Simulation summary

Q: What does DFT (r2SCAN) give for Be₂OsC₆N₆ (space group #71)?
A: The density is 2.15 g/cm³, the energy above competing phases is 130 meV/atom and the cohesive energy is 6.20 eV/atom.

Task: estimate the r2SCAN+rVV10 result for barium selenite (BaSeO₃) (space group #221).
Answer: density 6.47 g/cm³, energy above competing phases 406 meV/atom, cohesive energy 4.41 eV/atom and states at Fermi level 0.03 per eV per atom

Q: What does DFT (r2SCAN) give for Pt₃SrB (space group #99)?
A: The density is 13.69 g/cm³ and the states at Fermi level is 0.35 per eV per atom.

Task: estimate the DFT (r2SCAN) result for rubidium bisulfide (RbHS) (space group #160).
Answer: density 2.47 g/cm³, energy above competing phases -148 meV/atom and cohesive energy 2.92 eV/atom